{"compound": "orthorhombic TaPd2 (010) surface", "space_group": "Immm", "system": "3.8 Å slab", "method": "r2SCAN+SOC", "remark": "doubtful: it includes the strain energy of another functional's geometry", "surface energy [J/m²]": 2.52}
{"compound": "hexagonal CsVI3 (10-10) surface", "space_group": "P6_3/mmc", "system": "6.9 Å slab", "method": "HSE06", "remark": "not the ground state", "computed energy gap [eV]": 3.40}